Calculated properties

Formula; Symmetry; System; Method; Remark; Result
adatom in the W/bcc-W(310) system; -; ideal cut; RPBE + transition-state theory with r²SCAN vibrations; the same calculation in r2SCAN missed its lab check; "log10 of the defect diffusion coefficient along [001] in cm²/s at 300 °C -19.5; log10 of the surface mass-transport diffusivity δD (cm³/s) at 100 °C along [001] -39.3; log10 of the surface mass-transport diffusivity δD (cm³/s) at 300 °C along [001] -29.1; log10 of the surface mass-transport diffusivity δD (cm³/s) at 400 °C along [001] -26.3"
the Si adatom on Ni/Si-terminated fluorite NiSi2(110); -; ideal cut; r²SCAN + transition-state theory with r²SCAN vibrations; "this method missed its lab check on pure metals' adatoms; this ideal face wouldn't be stable in equilibrium"; log10 of the defect diffusion coefficient along [-110] in cm²/s at 300 °C -8.8
cubic RuAl; No. 221; Al_i; RPBE + transition-state theory with r²SCAN vibrations; "the same calculation in r2SCAN missed its lab check on diffusion in compounds; its lowest form is Al on Ru's site plus Ru interstitial; a lower path may exist; uses lower magnetic states in which it wasn't relaxed"; base-10 logarithm of the defect diffusivity in cm²/s at 300 °C -5.4
the Cu adatom on Al/Cu-terminated C2/m CuAl(20-1); -; ideal cut, cell with β = 125°; RPBE + transition-state theory with r²SCAN vibrations; "the same calculation in r2SCAN missed its lab check on pure metals' adatoms; a lower path may exist; a lower form of the defect may exist; another, rearranged cut of this plane is lower; this ideal face wouldn't be stable in equilibrium"; log10 of the defect diffusivity perpendicular to [0-10] in cm²/s at 300 °C -12.1
Ir monovacancy on the Si termination of MnP-type IrSi(011); -; ideal cut, lowest-energy termination; PBEsol + transition-state theory with r²SCAN vibrations; "the same calculation in r2SCAN missed its lab check on pure metals' adatoms; the perfect crystal would probably distort at 0 K; a lower path may exist; the crystal distorts easily, so it may depend on the cell"; log10 of the defect diffusivity perpendicular to [100] in cm²/s at 300 °C -23.5
trigonal Cu2Al3; No. 164; Al_Cu–V_Cu defect complex; r²SCAN + transition-state theory with r²SCAN vibrations; "this method missed its lab check on diffusion in compounds; a lower path may exist"; log10 D_defect (cm²/s) at 300 °C, in-plane (⊥ c) -12.2
Ca adatom on Al4Ca(112) (I4/mmm, Al termination); -; ideal cut, lowest-energy termination; r²SCAN + transition-state theory with r²SCAN vibrations; this method missed its lab check on pure metals' adatoms; "log10 of the defect diffusivity perpendicular to [-110] in cm²/s at 300 °C -12.7; lg(δD) for surface mass transport, δD in cm³/s, T = 100 °C, across [-110], stoichiometric crystal -39.3; lg(δD) for surface mass transport, δD in cm³/s, T = 300 °C, across [-110], stoichiometric crystal -28.5; lg(δD) for surface mass transport, δD in cm³/s, T = 400 °C, across [-110], stoichiometric crystal -25.4"
tetragonal Zr2Si; No. 140; Si_i; RPBE + transition-state theory with r²SCAN vibrations; the same calculation in r2SCAN missed its lab check on diffusion in compounds; log10 of the defect diffusion coefficient along the c axis in cm²/s at 300 °C -6.3
cubic PdAl; No. 198; V_Pd-V_Al divacancy; PBEsol + transition-state theory with r²SCAN vibrations; the same calculation in r2SCAN missed its lab check on diffusion in compounds; base-10 logarithm of the defect diffusivity in cm²/s at 300 °C -9.8
the Si adatom on Si/Ti-terminated C54 TiSi2(100); -; ideal cut, with a the shortest axis and c the longest; PBEsol + transition-state theory with r²SCAN vibrations; "the same calculation in r2SCAN missed its lab check on pure metals' adatoms; a lower path may exist; this ideal face wouldn't be stable in equilibrium; the path runs obliquely to this direction"; log10 of the defect diffusion coefficient along [0-11] in cm²/s at 300 °C -12.2
the Mo vacancy on Mo/Si-terminated A15 Mo3Si(100); -; ideal cut, lowest-energy termination; r²SCAN + transition-state theory with r²SCAN vibrations; this method missed its lab check on pure metals' adatoms; "log₁₀ defect diffusivity (cm²/s) at 300 °C along the faster of two perpendicular in-plane axes -14.7; log₁₀[δs Ds/(cm³ s⁻¹)] for surface mass transport at T = 100 °C along the faster of two perpendicular surface axes, stoichiometric bulk composition -40.5; log₁₀[δs Ds/(cm³ s⁻¹)] for surface mass transport at T = 300 °C along the faster of two perpendicular surface axes, stoichiometric bulk composition -29.0; log₁₀[δs Ds/(cm³ s⁻¹)] for surface mass transport at T = 400 °C along the faster of two perpendicular surface axes, stoichiometric bulk composition -25.9"
the Ru adatom on Ru/Si-terminated CsCl-type RuSi(110); -; ideal cut; PBEsol + transition-state theory with r²SCAN vibrations; "the same calculation in r2SCAN missed its lab check on pure metals' adatoms; its lowest form is Ru on Si's site plus Si adatom; uses lower magnetic states in which it wasn't relaxed"; "log10 of the defect diffusivity perpendicular to [001] in cm²/s at 300 °C -16.0; lg(δD) for surface mass transport, δD in cm³/s, T = 100 °C, across [001], stoichiometric crystal -69.7; lg(δD) for surface mass transport, δD in cm³/s, T = 300 °C, across [001], stoichiometric crystal -48.5; lg(δD) for surface mass transport, δD in cm³/s, T = 400 °C, across [001], stoichiometric crystal -42.6"
the Ni adatom on Ni-terminated δ-Ni2Si(100); -; ideal cut, lowest-energy termination; PBEsol + transition-state theory with r²SCAN vibrations; the same calculation in r2SCAN missed its lab check on pure metals' adatoms; "log10 of the defect diffusion coefficient along [010] in cm²/s at 300 °C -12.0; base-10 logarithm of the surface mass-transport coefficient δD in cm³ s⁻¹ in the [010] direction at 100 °C, stoichiometric material -31.3; base-10 logarithm of the surface mass-transport coefficient δD in cm³ s⁻¹ in the [010] direction at 300 °C, stoichiometric material -23.8; base-10 logarithm of the surface mass-transport coefficient δD in cm³ s⁻¹ in the [010] direction at 400 °C, stoichiometric material -21.7"
tetragonal Hf2Si; No. 140; Hf_i; r²SCAN + transition-state theory with r²SCAN vibrations; "this method missed its lab check on diffusion in compounds; a lower path may exist"; log10 of the defect diffusion coefficient along the c axis in cm²/s at 300 °C -7.8
monoclinic AuAl; No. 11; V_Al, cell with β = 92°; r²SCAN + transition-state theory with r²SCAN vibrations; "this method missed its lab check on diffusion in compounds; the path runs obliquely to this direction"; log10 of the defect's own diffusion coefficient in cm²/s at 300 °C across (100) -8.9
Al adatom on Al/Ni-terminated D513 Ni2Al3(01-11); -; ideal cut, lowest-energy termination; PBEsol + transition-state theory with r²SCAN vibrations; "the same calculation in r2SCAN missed its lab check on pure metals' adatoms; this ideal face wouldn't be stable in equilibrium"; "log10 of the defect diffusion coefficient along [100] in cm²/s at 300 °C -6.3; base-10 logarithm of the surface mass-transport coefficient δD in cm³ s⁻¹ in the [100] direction at 100 °C, stoichiometric material -19.8; base-10 logarithm of the surface mass-transport coefficient δD in cm³ s⁻¹ in the [100] direction at 300 °C, stoichiometric material -16.5; base-10 logarithm of the surface mass-transport coefficient δD in cm³ s⁻¹ in the [100] direction at 400 °C, stoichiometric material -15.6"
tetragonal W5Si3; No. 140; V_W; RPBE + transition-state theory with r²SCAN vibrations; the same calculation in r2SCAN missed its lab check on diffusion in compounds; log10 D_defect (cm²/s) at 300 °C, in-plane (⊥ c) -36.7
the Al adatom on Al/Pt-terminated fluorite PtAl2(110); -; ideal cut; PBEsol + transition-state theory with r²SCAN vibrations; "the same calculation in r2SCAN missed its lab check on pure metals' adatoms; this ideal face wouldn't be stable in equilibrium"; log10 of the defect diffusion coefficient along [-110] in cm²/s at 300 °C -8.8
tetragonal CuAl2; No. 140; V_Al; PBEsol + transition-state theory with r²SCAN vibrations; the same calculation in r2SCAN missed its lab check on diffusion in compounds; log10 of the defect diffusion coefficient along the c axis in cm²/s at 300 °C -7.2
orthorhombic NiSi; No. 62; Si_Ni–V_Ni defect complex; r²SCAN + transition-state theory with r²SCAN vibrations; "this method missed its lab check on diffusion in compounds; a lower path may exist"; base-10 logarithm of the a-axis defect diffusivity in cm²/s at 300 °C -21.4
tetragonal Al3Ti; No. 139; Al_Ti–V_Ti defect complex, D022 structure; PBEsol + transition-state theory with r²SCAN vibrations; the same calculation in r2SCAN missed its lab check on diffusion in compounds; log10 D_defect (cm²/s) at 300 °C, in-plane (⊥ c) -28.0
orthorhombic ZrSi; No. 63; V_Zr; RPBE + transition-state theory with r²SCAN vibrations; "the same calculation in r2SCAN missed its lab check on diffusion in compounds; a lower path may exist"; base-10 logarithm of the a-axis defect diffusivity in cm²/s at 300 °C -28.9
Sc adatom on the Al-terminated C15 Al2Sc(111) surface; -; ideal cut, lowest-energy termination; RPBE + transition-state theory with r²SCAN vibrations; the same calculation in r2SCAN missed its lab check on pure metals' adatoms; "log10 of the single-defect diffusivity in cm² s⁻¹ at 300 °C -16.1; log10 of the surface mass-transport diffusivity δD (cm³/s) at 100 °C, stoichiometric crystal -37.8; log10 of the surface mass-transport diffusivity δD (cm³/s) at 300 °C, stoichiometric crystal -27.7; log10 of the surface mass-transport diffusivity δD (cm³/s) at 400 °C, stoichiometric crystal -24.9"
tetragonal Pt2Si; No. 139; Si_i; r²SCAN + transition-state theory with r²SCAN vibrations; "this method missed its lab check on diffusion in compounds; a lower path may exist"; log10 of the defect diffusion coefficient along the c axis in cm²/s at 300 °C -13.9
Si adatom on CrB-structured LuSi(001) with mixed Lu–Si termination; -; ideal cut; RPBE + transition-state theory with r²SCAN vibrations; "the same calculation in r2SCAN missed its lab check on pure metals' adatoms; this ideal face wouldn't be stable in equilibrium"; log10 of the defect diffusion coefficient along [100] in cm²/s at 300 °C -13.5
Al vacancy in the (331) surface of fcc Al; -; ideal cut; PBEsol + transition-state theory with r²SCAN vibrations; the same calculation in r2SCAN missed its lab check on pure metals' adatoms; "log10 of the defect diffusion coefficient along [-110] in cm²/s at 300 °C -7.3; log10 of the surface mass-transport diffusivity δD (cm³/s) at 100 °C along [-110] -20.4; log10 of the surface mass-transport diffusivity δD (cm³/s) at 300 °C along [-110] -16.7; log10 of the surface mass-transport diffusivity δD (cm³/s) at 400 °C along [-110] -15.6"
Ru-site vacancy at the Al/Ru-terminated surface of the Os2Al3-type Ru2Al3(110) slab; -; ideal cut; PBEsol + transition-state theory with r²SCAN vibrations; "the same calculation in r2SCAN missed its lab check on pure metals' adatoms; this ideal face wouldn't be stable in equilibrium; uses lower magnetic states in which it wasn't relaxed"; "log10 of the defect diffusion coefficient along [-110] in cm²/s at 300 °C -17.9; base-10 logarithm of the surface mass-transport coefficient δD in cm³ s⁻¹ in the [-110] direction at 100 °C, stoichiometric material -40.6; base-10 logarithm of the surface mass-transport coefficient δD in cm³ s⁻¹ in the [-110] direction at 300 °C, stoichiometric material -30.0; base-10 logarithm of the surface mass-transport coefficient δD in cm³ s⁻¹ in the [-110] direction at 400 °C, stoichiometric material -27.1"
cubic NiAl; No. 221; V_Al; PBEsol + transition-state theory with r²SCAN vibrations; "the same calculation in r2SCAN missed its lab check on diffusion in compounds; its lowest form is Ni vacancy plus Ni on Al's site"; base-10 logarithm of the defect diffusivity in cm²/s at 300 °C -19.0
hexagonal Al3Ir; No. 194; V_Al; RPBE + transition-state theory with r²SCAN vibrations; "the same calculation in r2SCAN missed its lab check on diffusion in compounds; the barrier is too low for transition-state theory; the crystal distorts easily, so it may depend on the cell"; log10 D_defect (cm²/s) at 300 °C, in-plane (⊥ c) -4.0
Al vacancy on Al-terminated L12 Al3Zr(110); -; ideal cut, lowest-energy termination; PBEsol + transition-state theory with r²SCAN vibrations; the same calculation in r2SCAN missed its lab check on pure metals' adatoms; "log10 of the defect diffusion coefficient along [001] in cm²/s at 300 °C -10.4; base-10 logarithm of the surface mass-transport coefficient δD in cm³ s⁻¹ in the [001] direction at 100 °C, stoichiometric material -28.8; base-10 logarithm of the surface mass-transport coefficient δD in cm³ s⁻¹ in the [001] direction at 300 °C, stoichiometric material -22.2; base-10 logarithm of the surface mass-transport coefficient δD in cm³ s⁻¹ in the [001] direction at 400 °C, stoichiometric material -20.4"
Cu vacancy in the (331) surface of fcc Cu; -; ideal cut; r²SCAN + transition-state theory with r²SCAN vibrations; this method missed its lab check on pure metals' adatoms; "log10 of the defect diffusivity perpendicular to [-110] in cm²/s at 300 °C -10.8; log10[δs Ds (cm³/s)] across [-110] at T = 100 °C -28.9; log10[δs Ds (cm³/s)] across [-110] at T = 300 °C -21.4; log10[δs Ds (cm³/s)] across [-110] at T = 400 °C -19.3"
orthorhombic Al3Ni; No. 62; V_Al; RPBE + transition-state theory with r²SCAN vibrations; the same calculation in r2SCAN missed its lab check on diffusion in compounds; log10 of the defect diffusion coefficient along the c axis in cm²/s at 300 °C -5.2